DFT results

r²SCAN+rVV10 gives TlBO3 (P6322, no. 182) a calculated band-gap energy of 0.9 eV.
HSE06 hybrid DFT predicts that SrCdOS (P63mc) has a calculated band-gap energy of 3.0 eV.
DFT (PBEsol) predicts that Ba2ZnF6 (Cmce, no. 64) has a calculated band-gap energy of 4.9 eV.
DFT (PBEsol) gives ZrRu6P4 (P-6m2, no. 187) a calculated band-gap energy of 0.0 eV.
HSE06 hybrid DFT gives LaSBr (lanthanum sulfobromide) (P21/c, no. 14) a calculated band-gap energy of 3.7 eV.
HSE06 hybrid DFT gives NaSmTe2 (R-3m, no. 166) (remark: 4f levels left out) a calculated band-gap energy of 1.7 eV.
r2SCAN meta-GGA predicts that PaUAs4 (Pmma) has a calculated band-gap energy of 0.0 eV.
DD-r²SCANH gives langbeinite sulfate of potash magnesia a calculated band-gap energy of 10.5 eV.